LDA run on rutile-structured TiO₂ with Ti-site Si substitution (1 in 8 f.u.), stress-free, space group C2/m, the ideal rutile cell's axes a ≤ b (remark: not checked against measurements) finished: lattice parameter a = 4.506 Å, lattice parameter b = 4.506 Å, unit cell parameter c = 2.895 Å, V/f.u. = 29.39 Å³, largest cell-angle deviation Δθ_max from 90° = 0.1 degrees
PBEsol run on Sn-substituted anatase TiO₂ (1 Sn on Ti sites per 8 formula units), (101) film at +2% biaxial strain, space group Cm, the ideal anatase cell's axes (remark: not checked against measurements) finished: lattice parameter a = 3.739 Å, lattice parameter b = 3.863 Å, unit cell parameter c = 9.894 Å, V/f.u. = 35.71 Å³, largest cell-angle deviation Δθ_max from 90° = 1.5 degrees